First-principles data

## PuZn₂ (space group Fd3̄m, #227), substitutional Hf on the Pu site (HfPu), 1-in-8 replacement
r2SCAN meta-GGA results
density of states N(E) averaged over approximately EF ± 0.4 eV: 1.069 states/eV per atom
spin polarisation of the electronic states near the Fermi level: 52.48 %
net spin magnetisation per cell: 39.16 Bohr magnetons
highest spin magnetic moment among all atomic sites: 5.181 Bohr magnetons

## Nb₅Si₃ (space group Fmmm, #69), substitutional Pt on the Nb site (PtNb) (11-fold site), 1-in-20 replacement
rev-vdW-DF2 results
density of states N(E) averaged over approximately EF ± 0.4 eV: 0.448 states/eV per atom

## Sr6PtBi2 (space group P-62m), neutral Sr-on-Bi antisite, 27-atom cell
r2SCAN+SOC results
density of states N(E) averaged over approximately EF ± 0.4 eV: 0.639 states/eV per atom

## ordered Sn₀.₃₁₂₅Ge₀.₃₇₅Si₀.₃₁₂₅ (space group P3m1, #156), neutral Ge vacancy (VGe) (site 1 of 6), supercell size: 64 atoms
HISS results
density of states N(E) averaged over approximately EF ± 0.4 eV: 0.100 states/eV per atom